Simulation summary

Formula & System & Theory & Remark & Result \\
\hline
OH on the (101) surface of α-cristobalite SiO2 carrying 4.9 Si–CH3 groups per nm² & undissociated, 0.61 molecules/nm² & RPBE-D3//r2SCAN+rVV10 & not checked against measurements; at best metastable, as a reacted form is lower in r2SCAN+rVV10 & adsorption energy, negative when adsorption is favourable -0.32 eV \\
O2 adsorbed on the Al-terminated RuAl(100) surface & - & RPBE//rev-vdW-DF2 & the same calculation in rev-vdW-DF2 missed its lab check & surface binding energy of the adsorbate, E_b (negative if bound) -2.89 eV; formation energy relative to H2O(g) and H2(g) 1.83 eV \\
AlH2Cl adsorbed on the Al-terminated Al3Ta(110) surface & - & r2SCAN+rVV10//rev-vdW-DF2 & the same calculation in rev-vdW-DF2 missed its lab check & surface binding energy of the adsorbate, E_b (negative if bound) -2.39 eV; formation energy with Al(s), HCl(g) and H2(g) as reference states -2.49 eV \\
Mo(CO)6/cubic TaN(100) adsorption system (bare surface, distorted) & undissociated, 0.65 molecules/nm² & vdW-DF2 & the same calculation in r2SCAN+rVV10 missed its lab check; the thin slab distorts; the surface is metastable, as it has a lower form & adsorption energy, negative when adsorption is favourable -1.43 eV \\
C2H4 on the (111) surface of copper & - & optB88-vdW//rev-vdW-DF2 & the same calculation in rev-vdW-DF2 missed its lab check & surface binding energy of the adsorbate, E_b (negative if bound) -0.43 eV; formation energy relative to CH4(g) and H2(g) 1.89 eV \\
HCOOH/Si(100)-p(2×2), clean surface with buckled dimers & undissociated, 0.85 molecules/nm² & r2SCAN+rVV10 & this method missed its lab check; at best metastable, as a reacted form is lower in r2SCAN+rVV10 & adsorption energy, negative when adsorption is favourable -1.66 eV \\
adsorbed AlH2(N(CH3)2) on IrAl(110) with Al/Ir termination & - & RPBE//rev-vdW-DF2 & the same calculation in rev-vdW-DF2 missed its lab check; a bond is so stretched that an adsorbate may be little more than its pieces & surface binding energy of the adsorbate, E_b (negative if bound) -3.04 eV; formation energy (reference phases: Al(s), CH4(g), NH3(g), H2(g)) -0.28 eV \\
acetic acid adsorbed on bare rutile TiO2(110) & undissociated, 0.87 molecules/nm² & HSE06-D3//r2SCAN+rVV10 & depends on the slab's thickness; at best metastable, as a reacted form is lower in r2SCAN+rVV10 & adsorption energy, negative when adsorption is favourable -1.55 eV \\